| compound | symmetry | theory | formation energy [eV per atom] |
|---|---|---|---|
| ScTaB4 | P6/mmm | r²SCAN | -0.9 |